{"formula": "Li₃LuAt₆", "sg": "No. 5", "xc": "r2SCAN+rVV10", "mean atomic volume [A^3/atom]": 35.4}
{"formula": "(0001)-oriented KAu₈Ga₁₄ surface", "sg": "No. 164", "xc": "r2SCAN+rVV10", "E_surf [J/m²]": 0.56}
{"formula": "NaInSb₄", "sg": "No. 5", "xc": "r2SCAN+rVV10", "mean atomic volume [A^3/atom]": 31.6}
{"formula": "BiTa₃S₆", "sg": "No. 182", "xc": "HSE06", "net magnetization [Bohr magnetons per atom]": 0.00}
{"formula": "MgInGa₂", "sg": "No. 123", "xc": "r2SCAN", "formation enthalpy [eV per atom]": -0.02}
{"formula": "Sr₄Al₇Ge₁₆", "sg": "No. 218", "xc": "r2SCAN", "minimum optical vibrational frequency [cm^-1]": 27, "ω_max(Γ) without LO-TO splitting [cm^-1]": 360, "frequency of Sr vibrating in phase with its periodic images [cm^-1]": 58}
{"formula": "(0001)-oriented W₂Si₃As₃SeS₃ surface", "sg": "No. 174", "xc": "r2SCAN+rVV10", "E_surf [J/m²]": 0.14}
{"formula": "Tl12GeO4(TeO3)4", "sg": "I-43m", "xc": "HSE06", "mean atomic volume [A^3/atom]": 22.3}
{"formula": "BaRu4B4", "sg": "P42/n", "xc": "r2SCAN", "formation enthalpy [eV per atom]": -0.29}
{"formula": "RhSnSbO₆", "sg": "No. 7", "xc": "r2SCAN", "density [g/cm3]": 7.17, "energy relative to competing phases [meV atom⁻¹]": 49, "crystal binding energy relative to isolated atoms [eV per atom]": 4.59}
{"formula": "Lu₂Hf₂N₃", "sg": "No. 12", "xc": "r2SCAN", "mean atomic volume [A^3/atom]": 14.3}
{"formula": "ScTe", "sg": "No. 225", "xc": "r2SCAN+rVV10", "formation enthalpy [eV per atom]": -1.29}